formula & space group & method & remark & formation enthalpy [eV atom⁻¹] & experiment \\
\hline
tellurium(IV) oxide & C2/c & rev-vdW-DF2 & - & -1.16 & TeO2 (P41212): formation enthalpy -77.69 kcal/mol (298 K) \\
Co$_3$Pd$_2$Si$_5$ & P4/mmm & GGA-PBEsol & - & -0.44 & - \\
CuOs$_4$V$_5$ & P4/mmm & GGA-PBEsol & - & -0.14 & - \\
CoPtPd6Si8 & Pm & AM05 & doubtful: it includes the strain energy of another functional's geometry & -0.62 & - \\